CH₃CH* -> CH₂CH* + H* on δ-Ni₂Si(100) with Ni termination, in the b < a < c setting; rev-vdW-DF2 (remark: this method missed its lab check); activation barrier relative to the adsorbed reactant 0.31 eV